We ran HSE06+D3 on ZnCdSeS [R3m] and found that its volume is 23 Å³ per atom.

We ran r²SCAN on InCu5Ca [Pnma] and found that its energy of formation is -0.2 eV per atom.

When a neutral Sn vacancy in Sc2RhSn6 [Cmmm] (Sn-rich) is calculated with r²SCAN, the defect formation energy is 1.1 eV.

We ran r²SCAN on Fe31Pd32P [I4/mmm] and found that its bulk modulus is 176 GPa.

We ran r²SCAN on boron at an interstitial site in Nb3SiC [Cmcm] and found that its binding energy of one added B atom is -1.86 eV, its volume that one added B atom takes up is 7.9 Å³ and its change of the cell's net moment with one B atom added is 0.00 μB.

We ran HSE on Cu3TaTe2Se2 [Cmm2] and found that its computed band gap is 1.8 eV.

We ran r²SCAN on Pt3Ga [P4/mbm] and found that its bulk modulus is 235 GPa.

We ran HSE06+D3 on GaBeCuSe3 [Cm] and found that its energy of formation is -0.7 eV per atom.